Simulation summary

With r2SCAN meta-GGA, we obtain for C on Si's site next to a vacancy of Si in diamond cubic Si (Fd-3m) (charge -1, Cs symmetry, local vibrational mode: the highest of 2) a harmonic vibrational frequency shift on substituting ¹³C for the defect's ¹²C of -24.8 cm⁻¹.

Calculations on aqueous complex formation ([Co(H₂O)₆]^2+ + SO₃^2- = [Co(SO₃)(H₂O)₅] + H₂O) (ligand, in any protonation state: sulfite) with LC-ωPBE-D3(BJ)/SMD//B3LYP-D4 with no outer waters (remark: the same calculation in ωB97M-V/SMD missed its lab check; the method's mean absolute error on like measurements is 8.8 log units) yield a log K for binding at 25 °C of 15.4.

With transition-state theory on rev-vdW-DF2//r²SCAN+rVV10, we obtain for the reaction Ru(dmbd)(CO)3 → Ru(dmbd)(CO)2* + CO (Ru(dmbd)(CO)3 = tricarbonyl(2,3-dimethylbutadiene)ruthenium) at a full inhibitor layer of (dimethylamino)trimethylsilane (bound by SiMe3(NMe2) + H* → SiC3H9* + C2H7N; 0.7 per nm²) on methyl-functionalized amorphous SiO₂ (model of SiOCH) with 2.8 Si-CH₃/nm² and 1.4 OH/nm² (1.45 nm² cell, gas at 10 Pa) (remark: not checked against measurements; a product has no bond to the surface, and might desorb; from a constrained structure, not a true saddle; one patch of a glass that a learned potential made; the slab may have a lower form; with estimated vibrations) a log10 of the reverse rate constant in s⁻¹ at 250 °C of 9.5.

Calculations on MoBr4 adsorbed on Mo(110) with rev-vdW-DF2 (remark: some starts fell apart, so it may be short-lived) yield a ZPE change on adsorption of 0.01 eV, a net adsorbate charge (Bader partitioning of the electron density) of -1.58 e, a work function change upon adsorption at one adsorbate per 1.12 nm² of -0.52 eV and a largest harmonic frequency of the adsorbed species of 205 cm⁻¹.

Calculations on Si-Ge bond breaking by H2O in the water-solvated Si(GeH₃)₂(OH)-GeH₃ cluster model of SiGe (3 further explicit waters, in pure water, associative path) with ωB97M-V/SMD//B3LYP-D4 (remark: this method missed its lab check) yield a relative free energy of the product complex (PC) at 25 °C, with the sum of the isolated reactants set to zero of -60.7 kJ mol⁻¹.

Calculations on adsorbed TiHI₃ on Al-terminated Al₃Ti(110) with rev-vdW-DF2 yield a minimum Ti-Ti bond length between adsorbate and surface of 2.75 Å, a smallest bond length between Ti of the adsorbate and Al of the surface of 2.81 Å, a smallest bond length between H of the adsorbate and Al of the surface of 1.73 Å, a smallest bond length between I of the adsorbate and Al of the surface of 2.73 Å, an adsorbate Ti–H bond length of 1.84 Å and a largest Ti-I bond length inside the adsorbate of 2.87 Å.

With DFT-LDA, we obtain for monoclinic Hf₀.₅Zr₀.₅O₂ (P21/c) with 6.25% of its metal sites occupied by Si and 1.56% of its O sites empty, the vacancies being uncompensated (stress-free, one quasi-random Hf15Zr15Si2O63 cell) (remark: not checked against measurements) a shortest pseudocubic lattice parameter of 5.068 Å, a median of the three pseudocubic lattice parameters of 5.075 Å and a maximum pseudocubic lattice parameter of 5.271 Å.

With r²SCAN+rVV10, we obtain for polar orthorhombic (Pca21) Hf0.5Zr0.5O2 with Gd on 12.5% of the cation sites, Ce on 6.25% of the cation sites and compensating vacancies on 3.12% of the O sites (stress-free, one quasi-random Hf13Zr13Gd4Ce2O62 cell, lowest unconstrained path found for polarization reversal in 32 formula units) (remark: the polar phase is strongly distorted; a more distorted form of the stress-free polar phase is lower; 4f levels left out) a cell volume per cation at the saddle point of 35.12 Å^3 and a theoretical band gap E_g (at the transition state) of 2.4 eV.

With PBEsol ΔSCF on r²SCAN+rVV10 geometries, we obtain for a Si atom (bonded to 4 Cl, and to O of the surface) of intact adsorbed SiCl4 on hydroxylated monoclinic HfO₂(1̄11) surface (2.3 terminal OH/nm², 2.3 bridging OH/nm²) (coverage 0.76 per nm²) (remark: not checked against measurements; at best metastable, as a reacted form is lower) a Si 2p3/2 binding energy shift relative to Si bonded to 4 Cl in gas-phase SiCl₄ of -1.40 eV.

With HSE06 hybrid DFT, we obtain for H at an interstitial site neighboring interstitial N in wurtzite AlN (charge +1, spin 1/2, about C1 symmetry, nucleus: H with 1 N at 1.03 Å, part of the defect, 1.92 Å from the atom with the most spin) an eigenvalue of A(¹H) closest to zero of 2.64 MHz, an intermediate-magnitude principal value of the ¹H hyperfine tensor of -20.0 MHz and a ¹H principal hyperfine coupling constant (largest in magnitude) of -27.9 MHz.

With DLPNO-CCSD(T)/CBS//B3LYP-D4 plus ωB97M-V/SMD solvation, we obtain for the aqueous oxidation of the Si-Si bond of Si(SiH3)2(OH)-SiH3 (a cluster model of silicon) by HO2⁻ (2 further explicit waters, etchant at 1 mol/L, multistep oxidation) (remark: this method missed its lab check) a Gibbs free energy of the reactant complex relative to the separated reactants at 25 °C of -5.2 kJ mol⁻¹, a free energy of the Si–O bond-forming transition state TS1 relative to the isolated reactants at 25 °C of 22.7 kJ mol⁻¹, a Gibbs free energy change for forming the intermediate adduct from the separated reactants at 25 °C of 13.5 kJ mol⁻¹, a Gibbs free energy of TS2 (Si–O formation, Si–Si and O–O cleavage, H transfer) relative to the separated reactants at 25 °C of 13.1 kJ mol⁻¹ and a relative free energy of the product complex (PC) at 25 °C, with the sum of the isolated reactants set to zero of -542.3 kJ mol⁻¹.

With ωB97M-V//ωB97X-D3(BJ), we obtain for gaseous GeCl2I2 (name: dichlorodiiodogermane) (remark: not checked against measurements; probably a little low, as the bonds to iodine come out too short) a vertical electron affinity of 1.34 eV and a vertical electron detachment energy of the anion of 3.36 eV.